DFT results

monoclinic Ga3B2As4Sb (space group Cm) was studied in HSE06, where its calculated minimum direct band gap equals 0.738 eV. Within HSE06, tetragonal ZnO (space group I4cm) (biaxial ε_∥ = -1.5%, (110) plane) is found to have a calculated minimum direct band gap of 2.685 eV. In experiments on unstrained ZnO (P63mc), the band gap is 3.2 eV (bulk). chalcopyrite SnZnN2 was studied in evGW0@r2SCAN, where its calculated minimum direct band gap equals 0.972 eV. Within HSE06, monoclinic Sn7S2Se2Te3 (space group C2/m) (keeping the Pb7S2Se2Te3 lattice) is found to have a calculated minimum direct band gap of 0.239 eV.